Calculated properties

[DFT-r2SCAN] Ag2CaO4 in I41/a: lattice constant a = 5.938 Å, lattice constant c = 10.06 Å, density = 5.990 g/cm³, mean distance to the nearest neighbour = 2.064 Å
[DFT-HSE06] SnCdCu2S2Se2 in Fmm2: calculated smallest direct gap = 0.928 eV
[DFT-PBEsol] SnGe5Se5Te in P3m1: formation energy = -0.25 eV per atom
[HSE06+D3(BJ)] Ti2ZrSSe5 in P3m1 (remark: without LO-TO splitting): highest zone-center phonon frequency = 364 cm⁻¹